First-principles data

With DFT-HSE06, we obtain for a (010) film of NbMo4 (about 9 Å thick ({110} on the underlying cubic axes), with W for the outermost Mo) a computed VBM–CBM gap of 0.0 eV.
Calculations on InGa2TeSe2 (Cm) with PBE0@PBE yield a computed VBM–CBM gap of 1.7 eV.
With HISS+SOC, we obtain for LaSc₂Al₂ (P4/mbm) a computed VBM–CBM gap of 0.0 eV.
With DFT-HSE06, we obtain for a (11-20) film of In2Ga2P3As (about 10 Å thick (on the ordered crystal's own axes), with N for the outermost As) a computed VBM–CBM gap of 1.9 eV.
With MS1, we obtain for Pd₈GaGe₂ (Immm) a computed VBM–CBM gap of 0.0 eV.
Calculations on Hf₂TaNbCr₂N₆ (C2) with MS1 yield a computed VBM–CBM gap of 0.0 eV.
Calculations on the Ir₂Sn₃(010) surface (C2/c) (slab thickness = 12.0 Å) with DFT-HSE06 yield a computed VBM–CBM gap of 0.0 eV.
With DFT-HSE06, we obtain for VPd5Cu4 (P4/mmm) a computed VBM–CBM gap of 0.0 eV.
With r2SCAN+SOC, we obtain for the Ti₃W₃Al₂(101̄0) surface (R32) (slab thickness = 10.2 Å) a computed VBM–CBM gap of 0.0 eV.
With vdW-DF-cx, we obtain for the HfPtZn(100) surface (Cmcm) (slab thickness = 4.3 Å) a computed VBM–CBM gap of 0.0 eV.
With PBEsol+DMFT, we obtain for La₃CoAl₃Si₂ (P6̄2m) a computed VBM–CBM gap of 0.0 eV.
Calculations on Au₃Ag₄In₂ (C2/m) with HSEsol+SOC yield a computed VBM–CBM gap of 0.0 eV.
With DFT-HSE06, we obtain for VNi₇ (Amm2) a computed VBM–CBM gap of 0.0 eV.
With vdW-DF-cx, we obtain for MgYZn₂In (F222) a computed VBM–CBM gap of 0.0 eV.
Calculations on the Zr₄ZnGa(101) surface (P4/mcc) (slab thickness = 4.1 Å) with DFT-HSE06 yield a computed VBM–CBM gap of 0.0 eV.
Calculations on Cs4Ca2Cl4IBr3 (Amm2) with DFT-HSE06 yield a computed VBM–CBM gap of 5.5 eV.
With DFT-HSE06, we obtain for the TiGeO₄(100) surface (I4̄m2) (slab thickness = 5.6 Å) a computed VBM–CBM gap of 3.9 eV.
With DFT-HSE06, we obtain for the Fe₂NiGa(100) surface (I4/mmm) (slab thickness = 6.9 Å) a computed VBM–CBM gap of 0.0 eV.
With DFT-HSE06, we obtain for TiVIn (I4mm) a computed VBM–CBM gap of 0.0 eV.
Calculations on the Ta₇V₆(101̄1) surface (R3̄m) (slab thickness = 4.3 Å) with DFT-PBEsol yield a computed VBM–CBM gap of 0.0 eV.
Calculations on In₂B₂As₃Sb (P1) with MS2 yield a computed VBM–CBM gap of 0.0 eV.
With HISS, we obtain for the (100) surface of SrMg2InSn (I4mm) (4.7 Å film) a computed VBM–CBM gap of 0.0 eV.
Calculations on the UOs₂(101̄0) surface (P6₃/mmc) (slab thickness = 14.0 Å) with BEEF-vdW yield a computed VBM–CBM gap of 0.0 eV.
Calculations on HfCo₆Ga₅ (Cmmm) with DFT-HSE06 yield a computed VBM–CBM gap of 0.0 eV.
Calculations on Cu₂ZnGeS₂Te₂ (Fmm2) with DFT-HSE06 (remark: doubtful) yield a computed VBM–CBM gap of 0.5 eV.
With DFT (LDA), we obtain for CsSnBr3 (P4/mbm) a computed VBM–CBM gap of 0.6 eV.
With WC, we obtain for hexagonal Fe₃Ge a computed VBM–CBM gap of 0.0 eV.
Calculations on strontium lanthanum gallate (SrLaGaO₄) (I4mm) with DFT-PBEsol yield a computed VBM–CBM gap of 3.2 eV.
With HISS, we obtain for PbClBr (Pnma) a computed VBM–CBM gap of 4.8 eV.
Calculations on the MgCd₃STe₃(112̄0) surface (R3m) (slab thickness = 6.7 Å) with DFT-HSE06 yield a computed VBM–CBM gap of 2.5 eV.
With PBEsol+DMFT, we obtain for the (001) surface of MoInO4 (P21/c) (3.6 Å film) a computed VBM–CBM gap of 0.5 eV.
With DFT-r2SCAN, we obtain for the Ca₂AgAuAs₂(112̄0) surface (P6̄m2) (slab thickness = 6.6 Å) a computed VBM–CBM gap of 0.3 eV.